Calculated properties

r2SCAN+rVV10 shifted to the HSE06 gap predicts that Ba2InBiO (space group P21/m) has a 589 nm refractive index for polarization 39° off the c-axis of 2.93, a refractive index at 589 nm in a direction 24° from the a axis of 3.53 and a refractive index n_b at 589 nm of 4.08. r²SCAN predicts that Np3PN6 (space group Cmc21) has a calculated smallest valence-to-conduction band separation at the same k-point of 0.27 eV and a calculated band-gap energy (incl. SOC) of 0.13 eV. r²SCAN predicts that CaCuMgF6 (calcium copper magnesium fluoride) (space group P-31c) has a calculated smallest valence-to-conduction band separation at the same k-point of 1.16 eV. r²SCAN gives the Sr-Ag-Ga-Sn compound SrAg2GaSn (space group Imm2) a bulk elastic modulus of 58 GPa. r2SCAN+rVV10 shifted to the HSE06 gap predicts that VKBr2F4 (space group C2/m) has a calculated onset–gap separation (E_onset − E_gap) of 0.00 eV, a photon energy at which the direct absorption coefficient reaches 10 μm⁻¹ of 1.75 eV, a direct contribution to the absorption coefficient at 589 nm of 29 per μm and an ideal solar cell efficiency η (thickness L = 0.5 μm, direct absorption) of 28.6 %. r²SCAN gives SrAlF5 (strontium aluminum fluoride) (space group P21/c) an elastic stiffness C46 of -8.7 GPa. r2SCAN+rVV10 gives ScNa3Sb2Se6 (space group C2/m) a m_e* along a of 0.34 m₀, an effective electron mass in the b direction of 0.35 m₀ and an effective mass of electrons along the ab-plane normal of 10 m₀. r2SCAN+rVV10 predicts that C6H26As2Mn3N8S6 (space group P-1) has a bulk elastic modulus of 22 GPa. r2SCAN+U+rVV10 gives NaMnICl2 (space group P21/m) a DOS effective mass m_d* of the conduction band of 11 m₀, an effective density of states in the conduction band at 300 K of 8.7e+20 cm^-3, a ΔE to next CB (same spin) of 0.03 eV, a hole effective mass m_h* of 1.4 m₀, a valence band DOS mass of 4.6 m₀ and an effective density of states in the valence band at 300 K of 2.5e+20 cm^-3. r2SCAN+rVV10 shifted to the HSE06 gap gives Rb2NbI2Cl4 (space group Fmmm) a calculated onset–gap separation (E_onset − E_gap) of 0.42 eV, a photon energy at which the direct absorption coefficient reaches 10 μm⁻¹ of 2.95 eV, a direct contribution to the absorption coefficient at 589 nm of 0.026 per μm and an ideal solar cell efficiency η (thickness L = 0.5 μm, direct absorption) of 5.3 %. r2SCAN+rVV10 gives TmTe2 (space group P4/nmm) a bulk elastic modulus of 68 GPa. r2SCAN+SOC predicts that RaC2O4·H2O (space group C2/m) has a valence-band spin splitting of 0.00 meV, a valence-band spin-splitting constant of 0.00 eV Å, a conduction-band spin splitting of 0.00 meV and a spin-splitting parameter α of the conduction band of 0.00 eV Å. r2SCAN+rVV10 gives C6H11Cl5OZr (space group P-1) a mean Bader basin volume V_Bader of Zr of 11.6 Å3, a mean Bader basin volume V_Bader of H of 6.9 Å3, a mean Bader basin volume V_Bader of C of 8.2 Å3, a mean Bader basin volume V_Bader of O of 14.4 Å3 and a mean Bader basin volume V_Bader of Cl of 32.3 Å3. r2SCAN+rVV10 gives ordered PbI1.5Br0.5 (space group P63mc) an electron eff. mass (ab plane) of 0.34 m₀ and a m_e*[001] of 5.2 m₀. r²SCAN gives Na3Sc3SnO8 (sodium scandium tin oxide) (space group R-3m) a formation energy from the elements of -2.84 eV/atom. r²SCAN gives the Mg-Rh-Zn compound Mg2RhZn (space group Cmcm) a distance between nearest zinc atoms of 2.44 Å, a Rh–Zn nearest-neighbor distance of 2.50 Å and a Mg–Rh nearest-neighbor distance of 2.67 Å.